First-principles data

- methylated amorphous SiO2 (a model of SiOCH), with 2.8 Si-CH3 and 1.4 OH per nm², carrying the product of O-H* + Mo(NtBu)2(NMe2)2 → O-Mo(NtBu)2(NMe2)* + HNMe2, H2 adsorbed, 1.45 nm² cell, gas at 10 Pa: transition-state theory on rev-vdW-DF2//r²SCAN+rVV10 (remark: not checked against measurements; one patch of a glass that a learned potential made; the reference surface relaxed to a lower form; the slab may have a lower form) log10 of the equilibrium fractional coverage by the intact molecule at 250 °C, ignoring reactions -8.1
- clean Ru(0001), tetrakis(dimethylamido)hafnium adsorbed on a full inhibitor layer of trimethoxy(propyl)silane (bound by Si(nPr)(OMe)3 → SiC6H15O3* + ½ H2; 1.9 per nm²), less one molecule per cell,, 1.57 nm² cell, gas at 10 Pa: transition-state theory on r²SCAN+rVV10 (remark: not checked against measurements; with estimated vibrations) log10 of the equilibrium fractional coverage by the intact molecule at 250 °C, ignoring reactions 0.0
- clean W(110), tricarbonyl(1,3-cyclohexadiene)ruthenium adsorbed, 1.13 nm² cell, gas at 10 Pa: transition-state theory on rev-vdW-DF2//r²SCAN+rVV10 (remark: this method missed its lab check on desorption) log10 of the equilibrium fractional coverage by the intact molecule at 250 °C, ignoring reactions 0.0
- clean Cu(111), tricarbonyl(trimethylenemethane)ruthenium adsorbed on a full inhibitor layer of methanesulfonic acid (bound by MeSO3H → CH3SO3* + ½ H2; 5.4 per nm²), less one molecule per cell,, 1.48 nm² cell, gas at 10 Pa: transition-state theory on optB88-vdW//r²SCAN+rVV10 (remark: not checked against measurements; the reference layer relaxed to a lower form; with estimated vibrations) log10 of the equilibrium fractional coverage by the intact molecule at 250 °C, ignoring reactions -7.3
- clean TiN(100), tricarbonyl(trimethylenemethane)ruthenium adsorbed on a full inhibitor layer of ethanethiol (bound by EtSH → C2H5S* + ½ H2; 5.0 per nm²), 1.78 nm² cell, gas at 10 Pa: transition-state theory on rev-vdW-DF2//r²SCAN+rVV10 (remark: not checked against measurements; its electronic state is in doubt; with estimated vibrations) log10 of the equilibrium fractional coverage by the intact molecule at 250 °C, ignoring reactions -11.0
- amorphous HfO2 with 6.7 OH per nm², carrying the product of O-H* + RuO4 → O-RuO3(OH)*, H2 adsorbed, 1.19 nm² cell, gas at 10 Pa: transition-state theory on r²SCAN+rVV10 (remark: not checked against measurements; one patch of a glass that a learned potential made) log10 of the equilibrium fractional coverage by the intact molecule at 250 °C, ignoring reactions -7.1
- β-Si3N4(0001) with 6.0 OH and 6.0 NH per nm², carrying the product of Ru(dmbd)(CO)3 → Ru(dmbd)(CO)2* + CO, H2 adsorbed, 1.50 nm² cell, gas at 10 Pa: transition-state theory on ωB97M-V//r²SCAN+rVV10 (remark: not checked against measurements; the slab has a lower form) log10 of the equilibrium fractional coverage by the intact molecule at 250 °C, ignoring reactions -7.6
- a-Al2O3 (7.2 OH/nm²) bearing O-WCl4* from O-H* + WCl5 → O-WCl4* + HCl, H2 adsorbed, 1.11 nm² cell, gas at 10 Pa: transition-state theory on optB88-vdW//r²SCAN+rVV10 (remark: not checked against measurements; one patch of a glass that a learned potential made; the precursor's own reaction is doubtful; the slab has a lower form) log10 of the equilibrium fractional coverage by the intact molecule at 250 °C, ignoring reactions -10.3